Computed values

| crystal | symmetry | method | formation energy [eV/atom] |
|---|---|---|---|
| Ti₄WC₄N | C2/m, monoclinic | r2SCAN | -1.0 |
| InAlP₂ | Pna2₁, orthorhombic | r2SCAN+rVV10 | -0.5 |
| Bi₃SnTa₃WO₁₆ | P1̄, triclinic | r2SCAN | -2.3 |
| LiBaAl₃N₄ | Cm, monoclinic | r2SCAN+rVV10 | -1.3 |
| Hf₄Pt₄InSb₃ | P4̄3m, cubic | r2SCAN | -0.9 |
| ScZrMo₄ | F4̄3m, cubic | r2SCAN | -0.1 |
| Ti₉Pb₂C₆ | P3̄1m, trigonal | r2SCAN | -0.8 |
| Na₂Ag₅CuO₈ | P4̄m2, tetragonal | r2SCAN | -0.6 |
| LiAs₃O₈ | P2₁/c, monoclinic | HSE06 | -1.3 |
| Ru₂HfSi | Fm3̄m, cubic | r2SCAN | -0.8 |
| LiScIrSb | F4̄3m, cubic | HSE06 | -1.0 |
| In₂SnTe | I4̄2d, tetragonal | r2SCANh | -0.3 |
| K₇CuSi₈ | Pa3̄, cubic | r2SCAN | -0.1 |
| Hg₂(HF)(OH)₂F₂ | P2₁, monoclinic | r2SCAN+rVV10 | -1.3 |
| LaNb3O6 | P-62m | r2SCAN | -3.0 |
| Hf₂B₂O₇ | P2₁/m, monoclinic | HSE06 | -3.1 |